{"formula": "anatase titanium dioxide", "case": "nitrogen–nitrogen defect pair (N(O)–N(O)), charge +1, spin 1/2, about Cs symmetry, nucleus: Ti with 4 O at 1.84 to 1.93 Å and 2 N at 1.90 to 2.23 Å, 2.23 Å from the atom with the most spin", "xc": "DFT-HSE06", "remark": "not checked against measurements; this charge is never the stable one", "quadrupole coupling eQVzz/h of ⁴⁷Ti [MHz]": 7.04, "field-gradient asymmetry η": 0.31}
{"formula": "HfSiO4", "sg": "I41/amd", "case": "P on Si's site next to Ti on Hf's site, charge 0, spin 1/2, about C2v symmetry, nucleus: Ti with 8 O at 2.08 to 2.63 Å, part of the defect and with the most spin", "xc": "PBEsol on HSE06 geometries", "remark": "not checked against measurements", "quadrupole coupling eQVzz/h of ⁴⁷Ti [MHz]": -42.4}
{"formula": "AlN (aluminum nitride)", "case": "lithium–titanium defect pair (Li(Al)–Ti(Al)), charge +1, spin 1, about C1 symmetry, nucleus: Ti with 4 N at 1.84 to 1.94 Å, part of the defect, 5.0 Å from the atom with the most spin", "xc": "PBEsol on HSE06 geometries", "remark": "not checked against measurements; the ground state is unsure; the sign means little, as η is near 1", "quadrupole coupling eQVzz/h of ⁴⁷Ti [MHz]": 20.6}